First-principles data

At the PBEsol on HSE06 geometries level, the scandium-carbon pair (Sc_Si–C_i) in 4H-CSi (4H polytype, charge -2, spin 1/2, on the quasi-cubic site of Si, about Cs symmetry, nucleus: Si with 4 C at 1.86 to 1.89 Å, 4.41 Å from the atom with the most spin, mean of 2 alike) (remark: the isotropic part lacks core polarization) shows an isotropic part of the ²⁹Si hyperfine tensor of -13.1 MHz and a ²⁹Si dipolar hyperfine coupling T (A∥ = a_iso + 2T) of -1.60 MHz.